Compound; Case; Method; Result
aqueous SiH2-Si on an edge of a ten-atom cage cut from silicon and capped with H, as on a (100) face; before any attack on the bond shown by the dash; B3LYP-D4/C-PCM; length of the Si–Si bond to the leaving group 2.347 angstrom
the first transition state in the aqueous oxidation of the Si-Si bond of Si(SiH3)2(OH)-SiH3 (a cluster model of silicon) by HO2⁻; "3 further explicit waters, etchant at 1 mol/L, multistep oxidation; at this point: Si-O forms"; B3LYP-D4/C-PCM; "length of the Si–Si bond to the leaving group 2.388 angstrom; imaginary frequency (absolute value) 92 1/cm; interatomic distance r(Si-O) for the developing bond 2.303 angstrom; ∠(incoming group···central atom–leaving group) 177 deg"
third transition state in the aqueous cleavage of the Si-Si bond of SiH(SiH3)(OH)-SiH3 (a cluster model of silicon) by F⁻; "3 further explicit waters, etchant at 1 mol/L, associative path; at this point: H transfer"; B3LYP-D4/C-PCM; "length of the Si–Si bond to the leaving group 4.029 angstrom; imaginary frequency (absolute value) 829 1/cm"
intermediate in the aqueous oxidation of the Si-Si bond of Si(OH)3-SiH3 (a cluster model of silicon) by H2O2; "no further explicit waters, etchant at 1 mol/L, multistep oxidation; at this point: adduct"; B3LYP-D4/C-PCM; length of the Si–Si bond to the leaving group 2.383 angstrom
second intermediate in the aqueous cleavage of the Si-Si bond of Si(OH)F-Si on an edge of a ten-atom cage cut from silicon and capped with H, as on a (100) face (a cluster model of silicon) by F⁻; "3 further explicit waters, etchant at 1 mol/L, associative path; at this point: with the bond broken and a new group on the center"; B3LYP-D4/C-PCM; length of the Si–Si bond to the leaving group 4.004 angstrom
the second transition state in the aqueous cleavage of the Si-Si bond of Si(OH)3-SiH3 (a cluster model of silicon) by OH⁻ with N(CH3)4⁺; "3 further explicit waters, etchant at 1 mol/L, its parts already together, associative path; at this point: Si-Si breaks"; B3LYP-D4/C-PCM; "length of the Si–Si bond to the leaving group 2.950 angstrom; imaginary frequency (absolute value) 152 1/cm"
third transition state in the aqueous cleavage of the Si-Si bond of SiH2(OH)-Si(GeH3)3 (a cluster model of SiGe) by HF; "3 further explicit waters, etchant at 1 mol/L, associative path; at this point: 2 H transfers"; B3LYP-D4/C-PCM; "length of the Si–Si bond to the leaving group 4.011 angstrom; imaginary frequency (absolute value) 841 1/cm"
silylation channel of the gas-phase SiH2Cl2 + Si2H6 reaction leading to SiH3SiH2Cl + SiH3Cl; -; ωB97X-D3(BJ); "Si-Si distance (new bond in the first product) 2.33 Å; Si-Si Mayer bond order (new bond in the first product) 0.94; Si Hirshfeld charge (reaction site, first product) 0.25 e; newly formed Si–Cl bond distance in product 2 2.05 angstrom; MBO of the newly formed Si–Cl bond in product 2 1.13; Hirshfeld partial charge q(Si) in the second product 0.34 e"
the first transition state in the aqueous cleavage of the Si-Si bond of Si(SiH3)(CH3)(OH)-SiH3 (a cluster model of silicon with carbon) by water; "3 further explicit waters, in pure water, direct path with no adduct; at this point: Si-O forms, Si-Si breaks and H transfer"; B3LYP-D4/C-PCM; "length of the Si–Si bond to the leaving group 3.111 angstrom; imaginary frequency (absolute value) 87 1/cm; interatomic distance r(Si-O) for the developing bond 1.740 angstrom; ∠(incoming group···central atom–leaving group) 178 deg"
gaseous Si5H12; -; PBE0-D3(BJ); "Si-Si distance (centre to ligand) 2.336 Å; intrinsic atomic orbital (IAO) charge of the central Si atom -0.14 e; net Bader charge on the Si center -0.01 e"
SiH(OSiH3)(SiH3)–SiH3 in aqueous solution; before the bond indicated by the dash is attacked; B3LYP-D4/C-PCM; length of the Si–Si bond to the leaving group 2.353 angstrom
first transition state in the aqueous cleavage of the Si-Si bond of SiH(OH)2-SiH3 (a cluster model of silicon) by water; "3 further explicit waters, in pure water, direct path with no adduct; at this point: Si-O forms, Si-Si breaks and H transfer"; B3LYP-D4/C-PCM; "length of the Si–Si bond to the leaving group 3.096 angstrom; imaginary frequency (absolute value) 129 1/cm; interatomic distance r(Si-O) for the developing bond 1.698 angstrom; ∠(incoming group···central atom–leaving group) 174 deg"
second transition state in the aqueous cleavage of the Si-Si bond of Si(GeH3)2(OH)-SiH3 (a cluster model of SiGe) by F⁻; "3 further explicit waters, etchant at 1 mol/L, associative path; at this point: Si-Si breaks"; B3LYP-D4/C-PCM; "length of the Si–Si bond to the leaving group 3.689 angstrom; imaginary frequency (absolute value) 39 1/cm"
third transition state in the aqueous cleavage of the Si-Si bond of SiH3-SiH3 (a cluster model of silicon) by HO2⁻ (keeping its O-O bond); "3 further explicit waters, etchant at 1 mol/L, associative path; at this point: 2 H transfers"; B3LYP-D4/C-PCM; "length of the Si–Si bond to the leaving group 4.035 angstrom; imaginary frequency (absolute value) 1181 1/cm"
the second intermediate in the aqueous oxidation of the Si-Si bond of SiF3-SiH3 (a cluster model of silicon) by HO2⁻; "3 further explicit waters, etchant at 1 mol/L, multistep oxidation; at this point: adduct"; B3LYP-D4/C-PCM; "length of the Si–Si bond to the leaving group 2.346 angstrom; internuclear separation R(Si–O) of the new bond 1.674 angstrom; angle θ between the newly formed bond and the bond to the leaving group (LG) 122 deg"
transition state of the gas-phase oxidative addition CuCp + Si2H6 → Cu(SiH3)2Cp; singlet pathway; ωB97X-D3(BJ); "length of the Si-Si bond being cleaved 2.41 angstrom; Mayer bond index of the cleaving Si–Si bond 0.74; Cu-Si distance (shorter forming bond) 2.31 Å; Cu-Si Mayer bond order (shorter forming bond) 0.52; Cu-Si distance (longer forming bond) 2.47 Å; Cu-Si Mayer bond order (longer forming bond) 0.34"